First-principles data

compound, space group, system, method, remark, result
As2FeIrRb, I-4m2, -, r2SCAN, -, magnetization M 0.25 Bohr magnetons per atom
NbSc4Si4V3, I-42m, -, r2SCAN, -, lowest optical phonon frequency at Γ (imaginary shown as negative) 139.5 cm⁻¹
ordered SnS0.4Se0.4Te0.2, R3m, cell parameters taken from Ge5S2Se2Te, PBEsol, doubtful: it relaxed to a cell whose proportions differ from the given one's by over 8%; without LO-TO splitting, highest-frequency Γ mode without LO–TO splitting 259 cm⁻¹
Cu3KSSe, P3m1, -, PBEsol, -, effective mass of electrons 0.35 m₀